Q: What does r2SCAN on HSE06 geometries give for O_N-Ti_Al in AlN (aluminum nitride) (charge +1, spin 1/2, about Cs symmetry, nucleus: Al with 4 N at 1.88 to 1.89 Å, 3.23 Å from the atom with the most spin) (remark: the isotropic part lacks core polarization)?
A: The ²⁷Al Fermi contact coupling A_iso is 21.7 MHz and the ²⁷Al anisotropic hyperfine constant b (A∥ = a + 2b) is 1.50 MHz.